DFT results

With PBEsol, we obtain for intermetallic FeCo3 in P-3m1 a D(E) averaged from about 0.4 eV below to about 0.4 eV above EF of 1.198 states/eV per atom, a near-EF spin polarization of -15.65 % and a largest local spin magnetic moment μ_spin of 1.612 μ_B.
Calculations on Al3N2As in P3m1 with r2SCAN yield a D(E) averaged from about 0.4 eV below to about 0.4 eV above EF of 0.087 states/eV per atom.
With HISS, we obtain for intermetallic ZrSc7Pt4Zn2 in Cm (mid pair) a D(E) averaged from about 0.4 eV below to about 0.4 eV above EF of 0.480 states/eV per atom.
Calculations on a (110)-oriented surface of intermetallic NbFe2In in Fm-3m (film thickness 8.6 Å) with HISS yield a theoretical VBM–CBM gap of 0.0 eV.